[HSE06 on r2SCAN geometries] amorphous In-Ga oxide (In:Ga = 1:1), Ga atom (bonded to 5 O; 3.29 Å from the defect) at interstitial H (charge +1; as a hydroxyl; nearest metals Ga at 2.4 Å, In at 2.6 Å, Ga at 2.9 Å, In at 3.0 Å and In at 3.2 Å) (remark: such values missed their lab check; a learned potential made the glass): gallium-71 quadrupolar coupling C_Q = -20.5 MHz
[LAK on r2SCAN geometries] amorphous Ga2O3, Ga atom (bonded to 5 O; 3.59 Å from the defect) at an O vacancy holding one H (charge -1; as H on metal; the missing O was bonded to 3 Ga; nearest metals Ga at 1.6 Å, Ga at 1.9 Å, Ga at 2.4 Å, Ga at 3.2 Å and Ga at 3.5 Å) (remark: such values missed their lab check; a learned potential made the glass; metals trap two of the electrons, and in HSE06 such forms are almost never as stable as charge +1): gallium-71 quadrupolar coupling C_Q = -28.8 MHz
[LAK on r2SCAN geometries] amorphous InGaZnO4 of low density (5.53 g/cm³), Ga atom (bonded to 4 O; 3.21 Å from the defect) at an O vacancy (charge 0; the missing O was bonded to 2 In and 1 Ga; nearest metals In at 1.5 Å, In at 2.0 Å, Ga at 2.9 Å, Ga at 3.2 Å and In at 3.2 Å) (remark: such values missed their lab check; a learned potential made the glass): gallium-71 quadrupolar coupling C_Q = -12.0 MHz
[DFT (r2SCAN)] amorphous In-Ga-Zn oxide (In:Ga:Zn = 4:2:3), Ga atom (bonded to 4 O; 2.52 Å from the defect) at an O vacancy (charge +2; the missing O was bonded to 2 In, 1 Ga and 1 Zn; nearest metals Zn at 1.8 Å, Ga at 2.5 Å, In at 2.6 Å, In at 2.7 Å and Zn at 3.5 Å) (remark: such values missed their lab check; a learned potential made the glass; the structure isn't a minimum in HSE06): gallium-71 quadrupolar coupling C_Q = 19.9 MHz, EFG asymmetry parameter η = 0.20
[HSE06 on r2SCAN geometries] In-Ga-O in the amorphous phase (In:Ga at. ratio 1:2), Ga atom (bonded to 4 O; 3.02 Å from the defect) at an O vacancy (charge 0; the missing O was bonded to 2 In and 1 Ga; nearest metals Ga at 1.6 Å, In at 1.9 Å, In at 2.4 Å, Ga at 3.0 Å and Ga at 3.4 Å) (remark: such values missed their lab check; a learned potential made the glass): gallium-71 quadrupolar coupling C_Q = -15.2 MHz
[LAK on r2SCAN geometries] In-Ga-Zn oxide (amorphous, 2:2:1 metal atomic ratio), Ga atom (bonded to 5 O at 1.82 to 2.23 Å), non-defective cell, melt-quench realization 7 (remark: such values missed their lab check; a learned potential made the glass): gallium-71 quadrupolar coupling C_Q = -28.3 MHz
[LAK on r2SCAN geometries] Ga-Zn-O in the amorphous phase (Ga:Zn at. ratio 2:1), Ga atom (bonded to 5 O at 1.85 to 2.08 Å), non-defective cell, melt-quench realization 1 (remark: such values missed their lab check; a learned potential made the glass): gallium-71 quadrupolar coupling C_Q = 15.4 MHz
[LAK on r2SCAN geometries] In-Ga-Zn oxide (amorphous, 2:1:1 metal atomic ratio), Ga atom (bonded to 4 O; 2.81 Å from the defect) at interstitial H (charge +1; as a hydroxyl; nearest metals Ga at 2.3 Å, In at 2.4 Å, Ga at 2.5 Å, Ga at 2.8 Å and In at 3.0 Å) (remark: such values missed their lab check; a learned potential made the glass): gallium-71 quadrupolar coupling C_Q = 20.1 MHz
[HSE06 on r2SCAN geometries] In-Ga-Zn oxide (amorphous, 1:2:1 metal atomic ratio), Ga atom (bonded to 5 O; 2.33 Å from the defect) at an O vacancy holding one H (charge +1; as H on metal; the missing O was bonded to 3 Ga; nearest metals Ga at 1.9 Å, Ga at 2.3 Å, Ga at 2.3 Å, Zn at 2.5 Å and Ga at 3.4 Å) (remark: such values missed their lab check; a learned potential made the glass): gallium-71 quadrupolar coupling C_Q = -16.4 MHz
[HSE06 on r2SCAN geometries] In-Ga-Zn oxide (amorphous, 1:4:1 metal atomic ratio), Ga atom (bonded to 5 O at 1.87 to 2.02 Å), non-defective cell, melt-quench realization 2 (remark: such values missed their lab check; a learned potential made the glass): gallium-71 quadrupolar coupling C_Q = -17.3 MHz
[LAK on r2SCAN geometries] In-Ga-Zn oxide (amorphous, 1:3:2 metal atomic ratio), Ga atom (bonded to 5 O; to 4 O without the defect; 3.90 Å from the defect) at an O vacancy holding one H (charge +1; as H on metal; the missing O was bonded to 3 Ga; nearest metals Ga at 1.7 Å, Ga at 2.0 Å, Ga at 2.2 Å, Ga at 3.5 Å and Ga at 3.5 Å) (remark: such values missed their lab check; a learned potential made the glass; the sign means little, as η is near 1): gallium-71 quadrupolar coupling C_Q = 25.0 MHz
[DFT (r2SCAN)] amorphous Ga-Zn oxide (Ga:Zn = 5:1), Ga atom (bonded to 4 O; 3.27 Å from the defect) at an O vacancy holding two H (charge +2; as one H on metal and a hydroxyl; the missing O was bonded to 2 Ga and 2 Zn; nearest metals Ga at 1.8 Å, Zn at 2.2 Å, Ga at 2.3 Å, Zn at 2.5 Å and Ga at 3.2 Å) (remark: such values missed their lab check; a learned potential made the glass): gallium-71 quadrupolar coupling C_Q = 14.9 MHz, EFG asymmetry parameter η = 0.55
[LAK on r2SCAN geometries] In-Ga-O in the amorphous phase (In:Ga at. ratio 1:5), Ga atom (bonded to 4 O; 2.90 Å from the defect) at interstitial H (charge -1; as a hydroxyl; nearest metals Ga at 2.4 Å, Ga at 2.7 Å, In at 2.7 Å, Ga at 2.9 Å and Ga at 3.6 Å) (remark: such values missed their lab check; a learned potential made the glass; metals trap two of the electrons, and in HSE06 such forms are almost never as stable as charge +1; includes a lasting rearrangement of the glass): gallium-71 quadrupolar coupling C_Q = 15.7 MHz